Computed values

## melt-quenched amorphous ITO (Sn:In = 79:21)
r²SCAN+rVV10 results
remark: a learned potential made the glass
harmonic heat capacity (100 K): 0.156 J/(g K)
harmonic heat capacity (150 K): 0.232 J/(g K)
harmonic heat capacity (200 K): 0.292 J/(g K)
harmonic heat capacity (250 K): 0.337 J/(g K)
harmonic heat capacity (300 K): 0.370 J/(g K)
harmonic heat capacity (400 K): 0.412 J/(g K)

## amorphous tungsten-iridium-iron (58 at.% W, 25 at.% Ir and 17 at.% Fe)
r2SCAN results
remark: a learned potential made the glass; some cells are partly ordered
harmonic heat capacity (100 K): 0.106 J/(g K)
harmonic heat capacity (150 K): 0.127 J/(g K)
harmonic heat capacity (200 K): 0.137 J/(g K)
harmonic heat capacity (250 K): 0.142 J/(g K)
harmonic heat capacity (300 K): 0.145 J/(g K)
harmonic heat capacity (400 K): 0.148 J/(g K)

## melt-quenched amorphous Al25.5Y10.3Sr5.3O58.9
r²SCAN+rVV10 results
remark: a learned potential made the glass
harmonic heat capacity (500 K): 0.716 J/(g K)
harmonic heat capacity (600 K): 0.747 J/(g K)

## melt-quenched amorphous La16.3Sr14.3Zr6.9Hf3.3O59.2
r²SCAN+rVV10 results
remark: a learned potential made the glass
harmonic heat capacity (500 K): 0.410 J/(g K)
harmonic heat capacity (600 K): 0.418 J/(g K)

## a-Co4B
r2SCAN results
remark: a learned potential made the glass
harmonic heat capacity (100 K): 0.224 J/(g K)
harmonic heat capacity (150 K): 0.319 J/(g K)
harmonic heat capacity (200 K): 0.376 J/(g K)
harmonic heat capacity (250 K): 0.412 J/(g K)
harmonic heat capacity (300 K): 0.436 J/(g K)
harmonic heat capacity (400 K): 0.463 J/(g K)

## amorphous cobalt-niobium (87 at.% Co and 13 at.% Nb)
r2SCAN results
remark: a learned potential made the glass; some cells are partly ordered
harmonic heat capacity (100 K): 0.223 J/(g K)
harmonic heat capacity (150 K): 0.297 J/(g K)
harmonic heat capacity (200 K): 0.333 J/(g K)
harmonic heat capacity (250 K): 0.353 J/(g K)
harmonic heat capacity (300 K): 0.365 J/(g K)
harmonic heat capacity (400 K): 0.377 J/(g K)

## melt-quenched amorphous indium-germanium-selenium (9 at.% In, 38 at.% Ge and 53 at.% Se)
r²SCAN+rVV10 results
remark: a learned potential made the glass
harmonic heat capacity (100 K): 0.225 J/(g K)
harmonic heat capacity (150 K): 0.265 J/(g K)
harmonic heat capacity (200 K): 0.284 J/(g K)
harmonic heat capacity (250 K): 0.293 J/(g K)
harmonic heat capacity (300 K): 0.299 J/(g K)
harmonic heat capacity (400 K): 0.305 J/(g K)

## melt-quenched amorphous germanium-selenium-sulfur (49 at.% Ge, 14 at.% Se and 37 at.% S)
r²SCAN+rVV10 results
remark: a learned potential made the glass
harmonic heat capacity (500 K): 0.414 J/(g K)
harmonic heat capacity (600 K): 0.418 J/(g K)

## melt-quenched amorphous In18.9Hf11.3Ga7.5O62.3
r²SCAN+rVV10 results
remark: a learned potential made the glass
harmonic heat capacity (100 K): 0.151 J/(g K)
harmonic heat capacity (150 K): 0.219 J/(g K)
harmonic heat capacity (200 K): 0.271 J/(g K)
harmonic heat capacity (250 K): 0.310 J/(g K)
harmonic heat capacity (300 K): 0.338 J/(g K)
harmonic heat capacity (400 K): 0.374 J/(g K)

## melt-quenched amorphous Mo3B2
r2SCAN results
remark: a learned potential made the glass
harmonic heat capacity (500 K): 0.368 J/(g K)
harmonic heat capacity (600 K): 0.378 J/(g K)

## melt-quenched amorphous Si20.4Mg16.3Li4.1O59.2
r²SCAN+rVV10 results
remark: a learned potential made the glass
harmonic heat capacity (100 K): 0.287 J/(g K)
harmonic heat capacity (150 K): 0.467 J/(g K)
harmonic heat capacity (200 K): 0.616 J/(g K)
harmonic heat capacity (250 K): 0.735 J/(g K)
harmonic heat capacity (300 K): 0.829 J/(g K)
harmonic heat capacity (400 K): 0.966 J/(g K)

## amorphous cobalt-niobium-iron (65 at.% Co, 20 at.% Nb and 15 at.% Fe)
r2SCAN results
remark: a learned potential made the glass; some cells are partly ordered
harmonic heat capacity (100 K): 0.220 J/(g K)
harmonic heat capacity (150 K): 0.291 J/(g K)
harmonic heat capacity (200 K): 0.325 J/(g K)
harmonic heat capacity (250 K): 0.344 J/(g K)
harmonic heat capacity (300 K): 0.355 J/(g K)
harmonic heat capacity (400 K): 0.367 J/(g K)